Computed values

crystal  space group  functional  zz component of the Ga electric-field-gradient tensor in its principal axis system [×10²¹ V/m²]  EFG asymmetry parameter η at the Ga site  unsigned quadrupole coupling constant (QCC) of Ga [MHz]  highest NQR transition frequency for Ga [MHz]
ordered Pt₃In₀.₇₅Ga₀.₂₅  P4/mmm, tetragonal  r²SCAN  -0.78  0.00  3.21  1.61